Computed values

We ran r²SCAN+rVV10 on a surface Al atom (bonded to 5 O; 0.4 Å below the surface's top heavy atom; one of 10 alike) of pristine (1-102) facet of α-phase Al2O3 and found that its shortest bond length Al-O is 1.77 Å and its longest bond length Al-O is 1.99 Å.